Simulation summary

| crystal | space group | case | theory | remark | result |
|---|---|---|---|---|---|
| Na₂Mg₃P₂S | P4/mmm | -0.8% isotropic strain within the (001) plane | SevenNet-0 (machine-learned potential) | - | volume 19.1 Å³ per atom |
| RbNaSe | F-43m | - | r2SCAN | doubtful | hole mass (harmonic mean over directions) 2.550 m_e |
| FeV₅Mg₃ | C2 | - | PBE | - | lattice constant a 13.94 Å; lattice constant b 7.960 Å; lattice constant c 5.161 Å; β of the conventional cell 90.00 ° |
| La₂Be₃P₄ | P6̄m2 | -0.75% isotropic strain within the (0001) plane | PET-OMAD-S (machine-learned potential) | without LO-TO splitting | top optical phonon 720 cm⁻¹ |